Simulation summary

Formula  System  Theory  Remark  ΔΔE_TS (covered − clean, each vs. gas phase) [eV]
transfer of one hydrogen atom from N₂H₄* to the surface, leaving NH₂NH*, on Ru(0001) initially covered with 1.9 EtCp groups/nm²  supercell area of 1.59 nm²  r2SCAN+rVV10//rev-vdW-DF2  the same calculation in rev-vdW-DF2 missed its lab check on clean surfaces' barriers; the clean surface's cell may differ in width  0.56
reaction HCOOH* → HCO* + OH* on Mo(110) precovered with 1.7 PhEt per nm²  1.75 nm² cell, PhEt: ethylbenzene  r2SCAN+rVV10//rev-vdW-DF2  the same calculation in rev-vdW-DF2 missed its lab check on clean surfaces' barriers; the search may have missed a lower arrangement of the layer; the clean surface's cell may differ in width  0.11
reaction Al(CH3)3* → Al(CH3)2* + CH3* on Al-terminated θ-CuAl2(001) precovered with 2.2 dmap per nm²  1.83 nm² cell, dmap: 1-dimethylamino-2-propoxide  optB88-vdW//rev-vdW-DF2  the same calculation in rev-vdW-DF2 missed its lab check on clean surfaces' barriers; the surface itself rearranges; the layer rearranges into a higher form than its reference, and a lower one may exist; getting through the layer probably has a higher barrier; it binds differently on the clean surface; the clean surface's cell may differ in width  0.57
BH₃* → BH₂* + H* on acac-precovered Rh(111) (1.3 acac/nm²)  1.57 nm² cell, acac: acetylacetonate  rev-vdW-DF2  this method missed its lab check on clean surfaces' barriers; the clean surface's cell may differ in width  0.01
reaction Ir(EtCp)(chd)* → Ir(EtCp)* + chd* on Ir(211) precovered with 1.6 (EtCp) per nm²  1.82 nm² cell, chd: 1,3-cyclohexadiene  r2SCAN+rVV10//rev-vdW-DF2  the same calculation in rev-vdW-DF2 missed its lab check on clean surfaces' barriers; it binds differently on the clean surface; the clean surface's value is doubtful  1.98
Si₂H₆* → SiH₃SiH₂* + H* on Mo-precovered, Si-terminated tetragonal MoSi₂(112) (19.4 Mo/nm²)  supercell area of 1.24 nm²  r2SCAN+rVV10//rev-vdW-DF2  the same calculation in rev-vdW-DF2 missed its lab check on clean surfaces' barriers; the surface itself rearranges; the layer rearranges into a lower form than its reference; only an estimate, as no saddle converged; it binds differently on the clean surface  -3.53
reaction Ti(CH3)2Cp2* → Ti(cyclo[CCHCHCHCH])(CH3)2(Cp)* + H* on Al-terminated Al3Ti(110) precovered with 2.7 CH3CH(CH2)CH3 per nm²  supercell area of 1.87 nm²  RPBE//rev-vdW-DF2  the barrier may be too high, as the path starts above the reactants' lowest state; the clean surface's value is doubtful  1.25